According to TASK, C-for-O substitution with extra F near the interface of a-SiO2 capping a-InGaZnO4 (model 2) (3.7 Å from interface 1 on the amorphous InGaZnO4 side) (remark: one site in one model; one charge is only metastable; includes a wider rearrangement of the stack; an unsure charge correction; the same calculation in HSE06 missed its lab check) has a thermodynamic transition level ε(+5/+4) relative to the valence band maximum of amorphous InGaZnO4 of 3.69 eV.
According to DFT-HSE06, oxygen-vacancy–nitrogen complex near the interface of an amorphous Al2O3 film on amorphous InGaZnO4 (6.4 Å from interface 1 on the amorphous InGaZnO4 side) (remark: one site in one model; a metastable level; the glass itself may hold the carrier; the passivant doesn't stay bonded at the defect; includes a wider rearrangement of the stack; an unsure charge correction; its depth differs with its charge; this method missed its lab check) has a thermodynamic transition level ε(+5/+4) relative to the valence band maximum of amorphous InGaZnO4 of 1.84 eV.